According to WC, Ag₂Al [Fmmm, orthorhombic] has a density of states N(E) averaged over approximately EF ± 0.4 eV of 0.237 states/eV per atom. According to mTASK, neutral V_Mg (site 5 of 5) in CaHfMg₁₄ [P4/mmm, tetragonal] (32-atom supercell) has a density of states N(E) averaged over approximately EF ± 0.4 eV of 0.450 states/eV per atom. At the mBEEF level, Pd₂Ta [Immm, orthorhombic] shows a density of states N(E) averaged over approximately EF ± 0.4 eV of 0.565 states/eV per atom. At the DFT-r2SCAN level, neutral V_Ru in Ca₂MgO₆Ru [C2/m, monoclinic] (40-atom supercell) shows a density of states N(E) averaged over approximately EF ± 0.4 eV of 0.267 states/eV per atom, a total spin moment ms of the cell of 0.000 μ_B and a largest local spin magnetic moment μ_spin of 0.796 μ_B. At the DFT-r2SCAN level, HfNbNi₂Si₄ [P4mm, tetragonal] shows a density of states N(E) averaged over approximately EF ± 0.4 eV of 0.435 states/eV per atom and an electron spin polarization in an energy window around EF of -11.80 %. At the N12 level, Se_N in InNTi₂ MAX phase (sublattice concentration 1/8) shows a density of states N(E) averaged over approximately EF ± 0.4 eV of 0.587 states/eV per atom. At the DFT-PBEsol level, a neutral As-on-Pd antisite (11-fold site) in ZrPd5As [P4/mmm] (28-atom cell) shows a density of states N(E) averaged over approximately EF ± 0.4 eV of 0.451 states/eV per atom. According to DFT-HSE06, Hf₂Mg₂Ti [I4/mmm, tetragonal] has a density of states N(E) averaged over approximately EF ± 0.4 eV of 0.562 states/eV per atom. At the DFT-PBEsol level, neutral Oᵢ in As₃NbP₃Ta₅ [P3m1, trigonal] (36-atom supercell) shows a density of states N(E) averaged over approximately EF ± 0.4 eV of 0.177 states/eV per atom. According to DFT-PBEsol, neutral Fe_Be (12-fold site) in Be₁₂Fe [I4/mmm, tetragonal] (52-atom supercell) has a density of states N(E) averaged over approximately EF ± 0.4 eV of 0.241 states/eV per atom, an electron spin polarization in an energy window around EF of -19.42 %, a total spin moment ms of the cell of 2.059 μ_B and a largest local spin magnetic moment μ_spin of 1.080 μ_B. At the HSEsol level, Mo₂Se₈TiW [Cm, monoclinic] shows a density of states N(E) averaged over approximately EF ± 0.4 eV of 0.216 states/eV per atom. At the DFT-r2SCAN level, neutral V_Ag in AgAl₂Ti [I4̄m2, tetragonal] (36-atom supercell) shows a density of states N(E) averaged over approximately EF ± 0.4 eV of 0.749 states/eV per atom.